{"compound": "W (tungsten)", "space_group": "Im-3m, No. 229", "system": "randomly placed Ru atoms on W sites, 6.0 defects per 100 lattice sites", "method": "PBEsol", "typical Ru–Ru NN distance [Å]": 3.14, "typical distance d(Ru–W) to the closest W atom [Å]": 2.68, "typical W–W NN distance [Å]": 2.70}
{"compound": "amorphous Ru50Zr50", "system": "melt-quenched", "method": "PBEsol", "remark": "a learned potential made the glass", "characteristic distance from Ru to its nearest Ru neighbour [Å]": 2.70, "typical interatomic distance from ruthenium to the closest zirconium [Å]": 2.60, "characteristic distance from Zr to its nearest Zr neighbour [Å]": 3.09}